Calculated properties

According to PBEsol on r2SCAN+rVV10 geometries, a vacuum-separated HfO2 (101) slab containing 6 cation planes and constructed from the tetragonal structure (space group P42/nmc) (indexed on a 3.6 × 3.6 × 5.2 Å cell, bare, doped with 2 Sc for Hf and 1 O vacancy per 45 Å² cell, dopants in the outermost cation layer) (remark: not checked against measurements; includes the doped film's leaving its phase) has a solution energy (taking up bixbyite Sc2O3 and giving off monoclinic HfO2) of -0.549 eV per Sc and a change on doping in the vacuum-level step (face near the dopants minus far face) of 1.76 eV.